First-principles data

| crystal | symmetry | method | width of hyperbolic range [eV] | mean interband ε2 from 800 to 2500 nm |
|---|---|---|---|---|
| Mo5Pt4 | I4/mmm | r²SCAN | 0.00 | 81 |